First-principles data

Formula  Space group  Method  Result
BaCo2V2O8  I41/acd  r²SCAN+U  mean Bader atomic volume of barium 22.6 Å3; mean Bader atomic volume of cobalt 8.9 Å3; mean Bader atomic volume of vanadium 7.4 Å3; mean Bader atomic volume of oxygen 13.5 Å3
HfTi5Ga6  Immm  DFT-r2SCAN  mean Bader atomic volume of hafnium 15.8 Å3; mean Bader atomic volume of titanium 12.0 Å3; mean Bader atomic volume of gallium 19.1 Å3
BaMn2Bi2  I4/mmm  r²SCAN+rVV10  mean Bader atomic volume of barium 29.8 Å3; mean Bader atomic volume of manganese 17.3 Å3; mean Bader atomic volume of bismuth 41.1 Å3
La10Al5Br4  I4/mcm  r²SCAN+rVV10  mean Bader atomic volume of lanthanum 27.4 Å3; mean Bader atomic volume of aluminum 32.8 Å3; mean Bader atomic volume of bromine 30.7 Å3
Sr4Ag2Au5  P2/m  DFT-r2SCAN  mean Bader atomic volume of strontium 19.4 Å3; mean Bader atomic volume of silver 27.2 Å3; mean Bader atomic volume of gold 31.9 Å3
Ca4Au  Fdd2  DFT-r2SCAN  mean Bader atomic volume of calcium 31.2 Å3; mean Bader atomic volume of gold 67.3 Å3
ZrCoZn3  P21/m  DFT-r2SCAN  mean Bader atomic volume of zirconium 15.2 Å3; mean Bader atomic volume of cobalt 14.2 Å3; mean Bader atomic volume of zinc 15.5 Å3
Mn6Ni16Si7  Fm-3m  DFT-r2SCAN  mean Bader atomic volume of manganese 11.9 Å3; mean Bader atomic volume of nickel 11.8 Å3; mean Bader atomic volume of silicon 10.9 Å3
Ag2AuV3S6  P-62m  DFT-r2SCAN  mean Bader atomic volume of silver 20.2 Å3; mean Bader atomic volume of gold 23.9 Å3; mean Bader atomic volume of vanadium 9.2 Å3; mean Bader atomic volume of sulfur 19.3 Å3
PtCu5  C2/m  DFT-r2SCAN  mean Bader atomic volume of platinum 17.7 Å3; mean Bader atomic volume of copper 11.1 Å3
Y3CuGe2  Pnma  DFT-r2SCAN  mean Bader atomic volume of yttrium 17.6 Å3; mean Bader atomic volume of copper 20.6 Å3; mean Bader atomic volume of germanium 31.7 Å3
Y6Ni2Rh  Immm  DFT-r2SCAN  mean Bader atomic volume of yttrium 20.7 Å3; mean Bader atomic volume of nickel 25.7 Å3; mean Bader atomic volume of rhodium 38.6 Å3
ScMg2Au  Cmcm  DFT-r2SCAN  mean Bader atomic volume of scandium 14.9 Å3; mean Bader atomic volume of magnesium 9.7 Å3; mean Bader atomic volume of gold 45.1 Å3
CsMgSbTe3  P21/m  r²SCAN+rVV10  mean Bader atomic volume of cesium 40.1 Å3; mean Bader atomic volume of magnesium 7.3 Å3; mean Bader atomic volume of antimony 25.8 Å3; mean Bader atomic volume of tellurium 50.3 Å3
Pb2O3  Pnma  DFT-r2SCAN  mean Bader atomic volume of lead 17.1 Å3; mean Bader atomic volume of oxygen 13.6 Å3
LiAg2AlF6  Fm-3m  DFT-r2SCAN  mean Bader atomic volume of lithium 2.9 Å3; mean Bader atomic volume of silver 17.1 Å3; mean Bader atomic volume of aluminum 3.0 Å3; mean Bader atomic volume of fluorine 11.8 Å3